Simulation summary

PW91 predicts that a (001) thin film of titanium silicide TiSi2 (slab thickness of about 9 Å) has a DOS near E_F (about ±0.2 eV) of 0.808 states/eV per atom.
DFT (PBEsol) predicts that the (10-10) surface of Ti3CN2 (P-3m1) (10.4 Å film) has a DOS near E_F (about ±0.2 eV) of 0.383 states/eV per atom.
revPBE predicts that the (11-20) surface plane of Co-Pd-Ni compound CoPdNi (P3m1) (d_slab = 6.5 Å) has a DOS near E_F (about ±0.2 eV) of 1.133 states/eV per atom, a spin polarisation of the electronic states near the Fermi level of -67.40 % and a highest spin moment of any atom of 2.019 μ_B.
DFT-LDA gives CsCl-type CoSi (110) (d_slab = 9.7 Å) a DOS near E_F (about ±0.2 eV) of 0.769 states/eV per atom, a spin polarisation of the electronic states near the Fermi level of -2.89 % and a highest spin moment of any atom of 0.346 μ_B.
DFT-LDA predicts that delta′-NbN (P63/mmc) has a DOS near E_F (about ±0.2 eV) of 0.213 states/eV per atom and a ⟨v_F⟩ of 4.510 10⁵ m/s.
DFT (r2SCAN) predicts that L12 VIr3 (111) (d_slab = 8.8 Å) has a DOS near E_F (about ±0.2 eV) of 0.914 states/eV per atom.
DFT (PBEsol) predicts that bct In (101) (d_slab = 13.5 Å) (remark: doubtful) has a DOS near E_F (about ±0.2 eV) of 0.419 states/eV per atom.
PBE+D3(BJ) predicts that a sheet of TaZrS4 (P2/m) (1 layer) has a DOS near E_F (about ±0.2 eV) of 0.372 states/eV per atom.
DFT (PBE) predicts that the (10-10) surface plane of Ta-Cr compound TaCr2 (P63/mmc) (d_slab = 12.6 Å) (remark: doubtful) has a DOS near E_F (about ±0.2 eV) of 1.157 states/eV per atom.
DFT (PBEsol) predicts that Si3GeSn2 (Cm) has a DOS near E_F (about ±0.2 eV) of 0.105 states/eV per atom.
DFT (PBE) gives ThCr2Si2-type LaPd2As2 (100) (d_slab = 10.6 Å) a DOS near E_F (about ±0.2 eV) of 0.380 states/eV per atom.
DFT (PBE) gives Zr2OsCu (P4/mmm) a DOS near E_F (about ±0.2 eV) of 0.806 states/eV per atom and a ⟨v_F⟩ of 3.231 10⁵ m/s.
DFT (PBEsol) gives the (101) surface plane of lanthanum manganese germanide LaMn2Ge2 (I4/mmm) (d_slab = 3.8 Å) a DOS near E_F (about ±0.2 eV) of 0.864 states/eV per atom, a spin polarisation of the electronic states near the Fermi level of -11.18 % and a highest spin moment of any atom of 2.986 μ_B.
AM05 predicts that the (100) surface plane of hafnium platinum silicide HfPtSi2 (Pmn21) (d_slab = 4.1 Å) has a DOS near E_F (about ±0.2 eV) of 0.422 states/eV per atom.
DFT (PBEsol) gives the (001) surface plane of W-Mo compound WMo (Imma) (d_slab = 8.9 Å) a DOS near E_F (about ±0.2 eV) of 0.858 states/eV per atom.
DFT (PBE) gives HfNbCN (11-20) (R3m) (d_slab = 9.6 Å) (remark: doubtful) a DOS near E_F (about ±0.2 eV) of 0.294 states/eV per atom.